acetylacetone (enol) adsorbed on GaAs(110), with one OH on each top Ga and one H on each top As, intact molecule, surface coverage 0.74 nm^-2 by HSE06-D3//r2SCAN+rVV10 (remark: not checked against measurements; the surface is metastable, as it has a lower form) → adsorption energy (negative if bound) -0.84 eV
one S atom on free-standing monolayer 1H-WS2 with two S vacancies, one in each face and as close as they can be, at the transition state for passing through by RPBE-D3(0) on r2SCAN+rVV10 geometries (remark: bonds of the sheet break open; changing places with one of the sheet's atoms may be far easier) → net spin moment 2 μB